Simulation summary

| compound | symmetry | case | functional | remark | result |
|---|---|---|---|---|---|
| a-Al₂O₃ (7.2 OH/nm²) | - | reaction GaMe3 → GaMe2* + Me* (GaMe3 = trimethylgallium), A = 1.11 nm² per cell | r²SCAN+rVV10 | this method missed its lab check on barriers; includes a surface proton's move; one patch of a glass that a learned potential made; other bonds change too; the slab has a lower form | activation energy from the adsorbed state 1.64 eV |
| tantalum monophosphide (TaP) | I4₁md, tetragonal | suspended (001)-oriented film, 1.71 nm in thickness,, 12-atomic-layer slab, asymmetrically terminated, topmost layer Ta | RPBE on rescaled r²SCAN geometries | functionals differ widely on its moments | DOS at E_F 0.377 states/(eV atom) |
| host Al-O bond close to the interface of an amorphous Al₂O₃ film on amorphous In₃GaZn₂O₈ | - | 0.0 Å into the amorphous Al2O3 from interface 1, total charge 0, reaction: among the atoms of Al-O + H2, a step that breaks In-O, In-O, Zn-O, O-Al, O-Al, Al-O and H-H and forms Ga-H, Ga-O, In-H, Zn-O, Zn-O, O-Al, O-H and Al-O | RPBE | one path at one site in one model; a more direct path may be much lower; may include a change elsewhere in the stack; not checked against measurements | apparent reaction barrier measured from the isolated neutral site and gaseous H₂ 3.53 eV |
| a free-standing (110) film of 8 cation layers cut from cubic (Fm-3m) HfO2 | - | with 2 H2O taken up on each face per 36 Å² cell | PBEsol on r²SCAN+rVV10 geometries | not checked against measurements; the film left that phase as it relaxed, and what it became depends on the search | slab energy in excess of the bulk crystal and free H₂O at 0 K, divided by the total area of both surfaces -0.408 J/m2; energy with respect to the bulk monoclinic (P21/c) phase and isolated H₂O at 0 K 89.0 meV per cation |
| an adlayer of CH3C on Al/Rh-terminated RhAl(110) | - | 1.01 nm² cell | rev-vdW-DF2 | not checked against measurements | mean reaction energy per adsorbate for forming the adlayer from CH₄(g) and H₂(g), at 7.9 nm⁻² 2.55 eV; mean reaction energy per adsorbate for forming the adlayer from CH₄(g) and H₂(g), at 8.9 nm⁻² 2.67 eV; mean reaction energy per adsorbate for forming the adlayer from CH₄(g) and H₂(g), at 9.9 nm⁻² 2.76 eV |
| a-Ga-Zn-O (cation ratio Ga:Zn = 2:1) | - | O atom (bonded to 2 Ga and 1 Zn; 2.42 Å from the defect) at an O vacancy holding one H (charge -1; as H on metal; the missing O was bonded to 2 Ga and 1 Zn; nearest metals Ga at 1.4 Å, Zn at 1.5 Å, Ga at 2.1 Å, Zn at 3.1 Å and Ga at 3.3 Å) | DFT (r2SCAN) | such values missed their lab check; a learned potential made the glass; metals trap two of the electrons, and in HSE06 such forms are almost never as stable as charge +1 | nuclear quadrupole coupling constant C_Q of ¹⁷O 5.07 MHz; EFG asymmetry parameter η 0.36 |
| clean (111) surface of platinum | - | one impact of a neutral 6.8 eV Xe atom, angle to normal: 30°, impact parameters: 1.38 Å and 1.86 Å (two top-layer Pt atoms), slab temperature: 0 K, depth origin: topmost host atom, positive downward | r²SCAN molecular dynamics | one trajectory, not a mean | nearest-neighbor distance of the projectile at t = 1.3 fs 4.45 Å; nearest-neighbor distance of the projectile at t = 24 fs 3.77 Å; nearest-neighbor distance of the projectile at t = 44.4 fs 3.17 Å; nearest-neighbor distance of the projectile at t = 65 fs 2.60 Å; nearest-neighbor distance of the projectile at t = 87.6 fs 2.16 Å; nearest-neighbor distance of the projectile at t = 93.2 fs 2.14 Å |
| In₂O₃ with an amorphous structure | - | O atom (neighbours In at 2.08 Å (which has 5 O), In at 2.09 Å (6 O), In at 2.21 Å (5 O); 3.62 Å from the defect) at an O vacancy holding one H (charge +1; as H on metal; the missing O was bonded to 3 In; nearest metals In at 2.1 Å, In at 2.3 Å, In at 3.1 Å, In at 3.7 Å and In at 3.9 Å) | DFT (r2SCAN) | such values missed their lab check; a learned potential made the glass; includes a lasting rearrangement of the glass | nuclear quadrupole coupling constant C_Q of ¹⁷O 4.62 MHz; EFG asymmetry parameter η 0.35 |
| RhH(PF₃)₄(g) + 1/3 CH₃CH₂I(g) → Rh(s) + 4 PF₃(g) + 1/6 I2(g) + 2/3 CH₄(g) | - | - | optB88-vdW//rev-vdW-DF2 | this method missed its lab check, putting depositions too far uphill | electronic contribution to the reaction energy 1.43 eV; Δ_rG at 200 °C, p_i = 1 bar for every gas -1.33 eV; Δ_rG at 300 °C, p_i = 1 bar for every gas -1.86 eV; Δ_rG at 400 °C, p_i = 1 bar for every gas -2.37 eV |
| rock-salt magnesium monoxide | - | point defect As_O, charge state -1, free-carrier scattering neglected, defect concentration 1 × 10²⁰ cm⁻³ | PBEsol (partly with r²SCAN force constants) + T-matrix and Boltzmann transport | the same calculation in r2SCAN missed its lab check on dopants that give free carriers; the defect's scattering is probably a little low | mean phonon-defect scattering rate τ⁻¹ at a frequency of 2 THz 1.1 ns⁻¹; mean phonon-defect scattering rate τ⁻¹ at a frequency of 3 THz 7.5 ns⁻¹; mean phonon-defect scattering rate τ⁻¹ at a frequency of 4 THz 86 ns⁻¹; mean phonon-defect scattering rate τ⁻¹ at a frequency of 6 THz 350 ns⁻¹; mean phonon-defect scattering rate τ⁻¹ at a frequency of 8 THz 180 ns⁻¹; mean phonon-defect scattering rate τ⁻¹ at a frequency of 12 THz 280 ns⁻¹ |
| one Sn-for-Si substitution 1.9 Å deep in TaSi₂(101̄2) with Si termination | - | - | r²SCAN+rVV10 on rescaled rev-vdW-DF2 geometries | the same calculation in rev-vdW-DF2 missed its lab check on pure metals | substitutional defect formation energy with chemical potentials from solid α-Sn and solid Si 1.84 eV; ΔE_seg (this site minus the equivalent site at 4.2 Å depth) 0.11 eV |
| LuPd2Si2 | I4/mmm | - | RPBE | not checked against measurements | ballistic conductance per unit area across the (001) plane 0.814 ×10¹⁵ S/m²; ballistic conductance per unit area across the (100) plane 0.568 ×10¹⁵ S/m²; ballistic conductance per unit area across the (110) plane 0.544 ×10¹⁵ S/m²; ballistic conductance per unit area across the (101) plane 0.621 ×10¹⁵ S/m²; ballistic conductance per unit area across the (111) plane 0.569 ×10¹⁵ S/m²; direction-averaged specific Sharvin conductance 0.663 ×10¹⁵ S/m² |